{"compound": "NiAl", "space_group": "Pm-3m", "system": "Cr at the Al position", "method": "RPBE", "local magnetic moment of the Cr defect atom along the cell's [μB]": 2.83}